Simulation summary

Crystal, Symmetry, Case, observed, Functional, Remark, Calculated VBM–CBM gap [eV]
GeSi2O6, "C2, no. 5", -, -, DFT-HSE06, -, 6.79
LiNbTeO6, "R3, no. 146", -, -, DFT-HSE06, -, 3.83
Li2WO4·H2O, Ama2, -, -, DFT-HSE06, -, 6.85
magnesium mercury aluminum selenide Mg9HgAl4Se16, "P-3m1, no. 164", -, -, DFT-HSE06, -, 1.01
CsSe4S5, P-1, -, -, DFT-HSE06, -, 1.29
corundum-type Mg4Ta2O9, -, start: r²SCAN, -, GW (G0W0@r²SCAN), -, 6.94
Mg5SeS4, "R3m, no. 160", -, -, an optimally tuned hybrid with spin-orbit coupling, -, 4.19
Y8AlSi2O16(AsO4), "P1, no. 1", -, -, DFT-HSE06, -, 5.80
lutetium silver selenide LuAgSe2, "Pnma, no. 62", -, -, DFT-HSE06, -, 2.58
lithium indium molybdenum oxide Li11InMo6O24, "P1, no. 1", -, -, DFT-HSE06, -, 4.01
CuGe3Se4, "R-3m, no. 166", -, -, DFT-HSE06, -, 0.00
La2O3, P63mc, -, La2O3 (P-3m1): band gap 5.9 eV, DFT-HSE06, -, 5.16
MgAl2Ta2WN6, "Cmcm, no. 63", -, -, DD-RSH-CAM with spin-orbit coupling, -, 1.41
TmLuO2(O2), "P2_1/m, no. 11", -, -, DFT-r2SCAN, 4f levels left out, 4.36
Cs2Cu2MgZnTe4, C222, -, -, HSEsol, -, 2.18
potassium copper tungsten sulfide KCu3WS4, "P2_1, no. 4", -, -, DFT-HSE06, -, 0.92